Simulation summary

When tetragonal PbTiO3 (P4mm) is calculated with DFT (PBEsol), the computed band gap E_g is 1.69 eV.

When CsPt2Se3 (R-3m) is calculated with HSE06@PBE, the computed band gap E_g is 1.71 eV.

When AlScInN₃ (P3m1) is calculated with r2SCAN meta-GGA, the computed band gap E_g is 2.11 eV.

When HfZrNiP (Pm) is calculated with DFT (PBEsol), the computed band gap E_g is 0.00 eV.